Compound  Case  Functional  Remark  Result
amorphous In-Ga oxide (In:Ga = 1:2)  O atom (bonded to 1 In and 2 Ga; to 1 In and 3 Ga without the defect; 3.16 Å from the defect) at an O vacancy holding two H (charge +2; as one H on metal and a hydroxyl; the missing O was bonded to 2 Ga; nearest metals Ga at 1.8 Å, Ga at 2.0 Å, Ga at 2.7 Å, In at 3.3 Å and In at 3.5 Å)  DFT-r2SCAN  such values missed their lab check; a learned potential made the glass  C_Q(¹⁷O) 3.64 MHz; asymmetry parameter of the nuclear quadrupole interaction 0.86
Nb in place of one Ru atom in the top plane of the Ru(0001) surface  -  rev-vdW-DF2  -  Nb z-coordinate relative to the top atoms of the clean slab (positive towards vacuum) 0.13 Å; distance of Nb from the ideal lattice position 0.13 Å; distance from the niobium atom to its nearest ruthenium neighbor 2.67 Å; Bader charge on Nb 1.05 e; maximum host-atom displacement 0.04 Å
NbOClI monolayer adopting the NbOI2 structure, bridging Cl and I alternating, metals dimerized across Cl  uniform polarization reversal at fixed lattice, s is the path length over all atoms  r2SCAN+rVV10  not checked against measurements  ΔE(s = 0.04 Å) 1.9 meV per 8-atom cell; ΔE(s = 0.07 Å) 7.1 meV per 8-atom cell; ΔE(s = 0.12 Å) 11.8 meV per 8-atom cell; ΔE(s = 0.17 Å) 7.6 meV per 8-atom cell; ΔE(s = 0.22 Å) 4.9 meV per 8-atom cell
chlorine diffusion along the Σ5 (310)[001] symmetric tilt grain boundary in fcc rhodium  -  RPBE  the same calculation in r2SCAN missed its lab check  total activation energy for diffusion along [1-30] 1.35 eV
fluorinated monoclinic HfO2(001), with 7.6 bridging F per nm²  surface Hf atom (bonded to 4 O and 2 F, and to F of the adsorbate; 1.0 Å below the adsorbate-free surface's top heavy atom) beside intact adsorbed SiF4, coverage 0.95 per nm²  r2SCAN ΔSCF on r2SCAN+rVV10 geometries  its lab check passed, but had no case like this; one of several forms of this termination; the surface is metastable, as it has a lower form; at best metastable, as a reacted form is lower; less sure for a transition metal in a compound  Hf 4f7/2 binding energy shift relative to the substrate peak 0.88 eV; initial-state contribution to the Hf 4f7/2 core-level shift relative to the substrate peak 0.56 eV; Hf 4f7/2 final-state shift vs. the substrate line 0.32 eV
the gas-phase ligand exchange Ir(hfac)(CO)2 + AlCl3 → IrCl(CO)2 + Al(hfac)Cl2  hfac: hexafluoroacetylacetonate  PBE0-D3(BJ)//ωB97X-D3(BJ)  not checked against measurements  relative enthalpy ΔH of the singlet TS in step 2 of 2 at 298 K (separated reactants as zero) -63.1 kJ mol⁻¹
the aqueous oxidation of the Ge-Ge bond of Ge(GeH3)(OH)2-GeH3 (a cluster model of germanium) by H2SO5  3 further explicit waters, etchant at 1 mol/L, its parts already together, multistep oxidation  ωB97M-V/SMD//B3LYP-D4  this method missed its lab check; no saddle was found, so a constrained structure stands in for it  electronic energy of TS1 (Ge–O bond formation and H transfer) relative to the separated reactants 0.0 kJ mol⁻¹
aqueous cleavage of the Si-Si bond of SiH(OSiH3)(SiH3)-SiH3 (a cluster model of silicon's native oxide) by water (helped by H3PO4)  3 further explicit waters, etchant at 1 mol/L, associative path  LC-ωPBE-D3(BJ)/SMD//B3LYP-D4  this method missed its lab check  overall free-energy barrier ΔG‡ (25 °C, largest climb from the reactants or any earlier minimum) 134.6 kJ mol⁻¹; log10 of the Eyring rate constant per bond (s⁻¹) at 25 °C and 1 M etchant -10.8
Sc-doped InGaZnO4 (R3m, 6.25% of Zn sites, 7.7×10²⁰ cm⁻³)  crystal with Ga and Zn in separate layers, periodic array of neutral dopants, at the undoped r2SCAN lattice, no spin-orbit coupling  LAK on r2SCAN geometries  the same calculation in HSE06 missed its lab check  E_F − E_V 3.015 eV; increase in the optical gap ΔE_g,opt 1.045 eV; electron optical mass 0.399 m_e; plasma energy E_p without background dielectric screening 1.63 eV
3C-SiC  Rh_Si, net spin 0 μB at charge +1 and 1 μB at charge 0  DFT-HSE06  -  (+/0) thermodynamic transition level above the valence band edge 1.68 eV; (+/0) thermodynamic transition level below the conduction band edge 0.55 eV
bilayer of a-ZrO2 on top of a-Al2O3  O atom (bonded to 3 Al at 1.73 to 1.82 Å; 4.3 Å from the defect's centre; 3.0 Å into the amorphous Al2O3 from the interface) at an O vacancy (charge +1; spin moment 1 μB; 0.5 Å into the amorphous Al2O3 from the interface) in a stack  r2SCAN ΔSCF on HSE06 geometries  atoms' shifts narrowly missed their lab check; one small model of the interface; the mean of any spin-split line; includes this model's interface dipole  O 1s core-level shift with respect to the mean binding energy in the interior of a-ZrO2 without the defect 0.60 eV
Si  Bi_Si–V_Si pair, charge 0, spin 1/2, about Cs symmetry, nucleus: Si with 3 Si at 2.34 to 2.35 Å and 1 Bi at 2.71 Å, 4.52 Å from the atom with the most spin, mean of 2 alike  DFT-HSE06  the ground state is unsure; may be spin-contaminated  local spin population from Voronoi analysis 0.089 electrons; l = 0 projected spin population in the atom's PAW sphere 0.006 electrons; p-orbital spin population in the atom's PAW sphere 0.034 electrons
O2 on GaN(10-10) (F on every top Ga, H on every top N, one each)  coverage 1.01 per nm², intact  r2SCAN+rVV10  not checked against measurements; at best metastable, as a reacted form is lower in r2SCAN+rVV10  adsorbate binding energy E_b (more negative = stronger binding) -0.20 eV
aqueous acid attack by H3O⁺ on cluster-modeled SiCN (SiF3-N(CH3)SiH3) with hydrolytic Si-N bond rupture  3 further explicit waters, etchant at 1 mol/L, associative path  PBE0-D3(BJ)/SMD//B3LYP-D4  this method missed its lab check  ΔG_RC relative to isolated reactants (T = 25 °C) 33.0 kJ mol⁻¹; Gibbs free energy of the first intermediate (adduct) relative to the separated reactants at 25 °C 58.1 kJ mol⁻¹; Gibbs free energy of the second transition state (H transfer) relative to the separated reactants at 25 °C 59.3 kJ mol⁻¹; Gibbs energy ΔG of the 2nd intermediate (addition complex) relative to the infinitely separated reactants at 25 °C 21.3 kJ mol⁻¹; G(INT3, adduct) − G(separated reactants) at 25 °C 0.7 kJ mol⁻¹; relative Gibbs energy of the post-reaction complex (25 °C, separated reactants as zero) -36.3 kJ mol⁻¹
Si substituting for Co at the coincidence interface of Si-terminated CoSi2(111) with Ta-terminated WC-type TaN(0001)  one antisite atom per 0.86 nm², matched at 7:12 surface cells, rotated by 10.9°, TaN strained by -2.2% and -2.2%  DFT-r2SCAN  this method missed its lab check; an idealized interface, with no sites tried inside the TaN; the conductor would break within itself first  negative of the Rice–Wang embrittling potency for an antisite atom on the TaN fracture surface -0.58 eV; ΔW_sep/A, antisite atom on the TaN fracture surface -0.11 J/m²
a-InGaZnO (In:Ga:Zn = 2:1:2)  Zn atom (neighbours O at 1.90, 1.94 and 2.06 Å; H at 1.60 Å; nearest metal Ga at 2.93 Å; 1.6 Å from the defect) at interstitial H (charge -1; as H on metal; nearest metals Zn at 1.6 Å, Ga at 1.8 Å, In at 2.8 Å, In at 3.1 Å and In at 3.3 Å)  DFT-r2SCAN  such values missed their lab check; a learned potential made the glass; usually not the lowest form at this charge; the sign means little, as η is near 1  ⁶⁷Zn quadrupolar coupling constant C_Q -21.3 MHz; asymmetry parameter of the nuclear quadrupole interaction 0.94